Calculated properties

According to DFT (PBEsol), AlPt2Ti in P4/mmm, tetragonal (under biaxial strain of -3% in the (001) plane, other dimensions fixed) (remark: without LO-TO splitting) has a top zone-centre optical mode of 391 1/cm.

According to DFT (r2SCAN), ordered Cd0.75Hg0.25S0.25Se0.75 in P3m1, trigonal (remark: without LO-TO splitting) has a top zone-centre optical mode of 268 1/cm.

At the DFT (PBEsol) level, lithium monouranate (Li2UO4) in Cmmm, orthorhombic (remark: without LO-TO splitting) shows a top zone-centre optical mode of 715 1/cm.

At the SevenNet-0+D3(BJ) (machine-learned potential) level, tetragonal CHN in I4mm (remark: without LO-TO splitting) shows a top zone-centre optical mode of 3274 1/cm.